Calculated properties

crystal & symmetry & system & functional & remark & isotropic ¹⁴N hfcc [MHz] & dipolar hyperfine coupling T of ¹⁴N (A∥ = A$_{iso}$ + 2T) [MHz] \\
\hline
wurtzite AlN & P63mc & Si on Al's site next to interstitial N, charge -1, spin 1/2, about C1 symmetry, nucleus: N with 1 N at 1.47 Å, 1 Si at 1.71 Å and 3 Al at 2.00 to 2.22 Å, part of the defect, 1.71 Å from the atom with the most spin & r2SCAN on HSE06 geometries & this charge is never the stable one; in a test radical the isotropic part was over 25% off the all-electron value & -0.14 & 0.13 \\